{"compound": "alpha-LiAlO₂", "system": "-0.8% equibiaxial strain in (112̄0)", "method": "HSE06@PBE", "calculated band gap [eV]": 8.41}